TaSn4S6Se4 (P3m1) by r2SCAN+D3(BJ) → density of states within about 0.4 eV of the Fermi energy 0.176 states/eV per atom
H2CdF4 (C2/m), at 7.5 GPa by TASK → computed lowest direct band-gap energy E_dir 7.558 eV
CaGeS2O8 (R-3m) by DFT (PBEsol) → harmonic average of the effective mass of holes over crystal directions 1.325 m₀
MgBeCd2Te4 (P3m1), using the MgBeZn2Te4 cell parameters by r2SCAN0 → computed lowest direct band-gap energy E_dir 3.349 eV